pyrrole adsorbed on α-quartz SiO2(0001) with 9.7 geminal silanols per nm², coverage 0.70 per nm², intact by r2SCAN+rVV10 → N-H(ads)···O hydrogen bond length (shortest, H···O) 2.13 Å